First-principles data

r²SCAN predicts that TaV2Ga2 (C2/m) has a quadrupole coupling size (V) of 1.83 MHz, a highest NQR line (V) of 0.384 MHz, a field gradient Vzz (Ga) of -7.36 ×10²¹ V/m², a field gradient's asymmetry (Ga) of 0.72, a quadrupole coupling size (Ga) of 30.4 MHz and a highest NQR line (Ga) of 16.5 MHz.

r²SCAN predicts that HfCrB4 (Pbam) has a quadrupole coupling size (Cr) of 8.51 MHz and a highest NQR line (Cr) of 4.75 MHz.

r²SCAN gives La2MgPd4Ga3 (P-4m2) a quadrupole coupling size (Mg) of 2.37 MHz and a highest NQR line (Mg) of 0.710 MHz.

r2SCAN+rVV10 predicts that Ba3O2Br2 (C2/m) has a quadrupole coupling size (Br) of 10.7 MHz and a highest NQR line (Br) of 6.11 MHz.

r²SCAN gives Mg2ZnGa (Amm2) a quadrupole coupling size (Ga) of 32.9 MHz and a highest NQR line (Ga) of 16.6 MHz.

r2SCAN+rVV10 gives AgAu2PS4 (I222) a quadrupole coupling size (S) of 27.8 MHz and a highest NQR line (S) of 14.7 MHz.

r²SCAN predicts that Sc2NiAuC (P4/mmm) has a quadrupole coupling size (Ni) of 21.5 MHz, a highest NQR line (Ni) of 10.7 MHz, a field gradient Vzz (C) of -1.14 ×10²¹ V/m² and a field gradient's asymmetry (C) of 0.00.

r²SCAN predicts that Ru2Zn6Ge (C2/m) has a quadrupole coupling size (Ge) of 99.6 MHz and a highest NQR line (Ge) of 16.4 MHz.

r²SCAN predicts that lorenzenite (Na2Ti2Si2O9) has a quadrupole coupling size (Ti) of 18.8 MHz, a highest NQR line (Ti) of 3.94 MHz, a field gradient Vzz (Si) of -3.14 ×10²¹ V/m² and a field gradient's asymmetry (Si) of 0.30.

r2SCAN+rVV10 gives Fr2SeI4 (I4/mmm) a quadrupole coupling size (I) of 988 MHz and a highest NQR line (I) of 296 MHz.

r²SCAN gives La3IrGa3Sn2 (P-62m) a quadrupole coupling size (Ga) of 35.4 MHz, a highest NQR line (Ga) of 17.7 MHz, a field gradient Vzz (Sn) of -24.5 ×10²¹ V/m² and a field gradient's asymmetry (Sn) of 0.00.

r²SCAN predicts that Ti4SnPN2 (P-6m2) has a quadrupole coupling size (N) of 0.030 MHz and a highest NQR line (N) of 0.022 MHz.

r2SCAN+U predicts that Ba2Mn(HPO4)2(H2PO4)2 (P21/c) has a quadrupole coupling size (Mn) of 20.4 MHz and a highest NQR line (Mn) of 6.06 MHz.

r²SCAN gives BaNi2Sn2 (C2/m) a quadrupole coupling size (Ni) of 8.88 MHz, a highest NQR line (Ni) of 4.77 MHz, a field gradient Vzz (Sn) of 17.2 ×10²¹ V/m² and a field gradient's asymmetry (Sn) of 0.42.

r²SCAN predicts that Ti6ZnBi2 (P-62m) has a quadrupole coupling size (Bi) of 161 MHz and a highest NQR line (Bi) of 26.9 MHz.

r²SCAN predicts that RbAl(SeO4)2 (P-3m1) has a quadrupole coupling size (Al) of 0.987 MHz, a highest NQR line (Al) of 0.296 MHz, a field gradient Vzz (Se) of -9.16 ×10²¹ V/m² and a field gradient's asymmetry (Se) of 0.00.

r²SCAN predicts that pyrochlore lutetium digermanate has a quadrupole coupling size (Ge) of 8.97 MHz and a highest NQR line (Ge) of 1.50 MHz.

r²SCAN predicts that NbPd2Zn (P4/mmm) has a quadrupole coupling size (Pd) of 8.78 MHz, a highest NQR line (Pd) of 2.63 MHz, a field gradient Vzz (Zn) of -0.40 ×10²¹ V/m², a field gradient's asymmetry (Zn) of 0.00, a quadrupole coupling size (Zn) of 1.19 MHz and a highest NQR line (Zn) of 0.356 MHz.

r²SCAN predicts that HfCu2Zn (P6_3/mmc) has a quadrupole coupling size (Cu) of 0.977 MHz, a highest NQR line (Cu) of 0.489 MHz, a field gradient Vzz (Zn) of 8.23 ×10²¹ V/m², a field gradient's asymmetry (Zn) of 0.00, a quadrupole coupling size (Zn) of 24.3 MHz and a highest NQR line (Zn) of 7.28 MHz.

r²SCAN predicts that BaGa2Sn4 (Cmmm) has a quadrupole coupling size (Ga) of 14.2 MHz and a highest NQR line (Ga) of 7.69 MHz.

r²SCAN gives Ag6ZnIn2 (P4_2/mnm) a quadrupole coupling size (In) of 48.7 MHz and a highest NQR line (In) of 8.03 MHz.

r2SCAN+rVV10 gives C18H14FNO3S (P-1) a quadrupole coupling size (S) of 5.87 MHz, a highest NQR line (S) of 3.02 MHz, a field gradient Vzz (F) of 27.4 ×10²¹ V/m² and a field gradient's asymmetry (F) of 0.18.

r²SCAN gives Rb2BaBi2O7 (I4/mmm) a quadrupole coupling size (Ba) of 9.43 MHz, a highest NQR line (Ba) of 4.71 MHz, a field gradient Vzz (Bi) of -28.7 ×10²¹ V/m², a field gradient's asymmetry (Bi) of 0.00, a quadrupole coupling size (Bi) of 293 MHz and a highest NQR line (Bi) of 48.8 MHz.

r²SCAN predicts that Sc3Pd3Zn2 (P6_3/mcm) has a quadrupole coupling size (Pd) of 111 MHz, a highest NQR line (Pd) of 33.2 MHz, a field gradient Vzz (Zn) of 0.35 ×10²¹ V/m², a field gradient's asymmetry (Zn) of 0.00, a quadrupole coupling size (Zn) of 1.02 MHz and a highest NQR line (Zn) of 0.307 MHz.